{"compound": "ScAsTe", "space_group": "P4/nmm, no. 129", "system": "P replacing As, 1 out of 8", "method": "optB86b-vdW", "average DOS within approximately ±0.4 eV of the Fermi level [states/eV per atom]": 0.329}
{"compound": "SnGe4Si", "space_group": "Pm", "system": "neutral Si-on-Ge antisite (site 2 of 8), 24-atom cell", "method": "HSE03", "average DOS within approximately ±0.4 eV of the Fermi level [states/eV per atom]": 0.027}